Calculated properties

| crystal | space group | system | theory | remark | result |
|---|---|---|---|---|---|
| GeTe | R3m | polar rhombohedral structure, in tension along [10-11], other stresses relaxed | r2SCAN | - | true tensile stress at 13.8% strain 1.69 GPa; true tensile stress at 15% strain 1.66 GPa; true tensile stress at 17.5% strain 1.37 GPa |
| ZnTe (F-43m) with Br on 1.56% of the Te sites (2.8×10²⁰ cm⁻³) | - | periodic array of neutral dopants, at the undoped r2SCAN+rVV10 lattice, no spin-orbit coupling | TASK on r2SCAN geometries | not checked against measurements | free-electron density normalized to the dopant density (n/N_dop) 1 |